Simulation summary

[HSE06 ΔSCF on r2SCAN+rVV10 geometries] bare Ge(100) slab with p(2×2) dimer buckling, Cl atom (bonded to Ge of the surface) of reacted SiHCl3 (split into Cl2HSi (on Ge) and Cl (on Ge)), adsorption density 0.78 nm⁻² (remark: its lab check passed, but had no case like this; other products may be lower): core-level Cl 2p3/2 binding energy (from the vacuum level of the adsorbate-free surface, calibrated to one measured line) = 203.09 eV
[r2SCAN+rVV10] polar Pca2₁ phase of HfO2 with 18.8 cat.% Ce, zero stress, one Hf26Ce6O64 special quasirandom structure (SQS) (remark: not checked against measurements): Hill bulk modulus = 219 GPa, Hill shear modulus = 102 GPa